Calculated properties

detailed balance with unit sticking on r²SCAN+rVV10//rev-vdW-DF2 gives HCHO on the Si/Ti-terminated C54 TiSi2(131) surface (a < b < c setting) (remark: the same calculation in rev-vdW-DF2 missed its lab check on binding energies) a log10 of the desorption rate constant in s⁻¹ at 200 °C of -8.1, a log10 of the desorption rate constant in s⁻¹ at 300 °C of -3.7 and a log10 of the desorption rate constant in s⁻¹ at 400 °C of -0.6.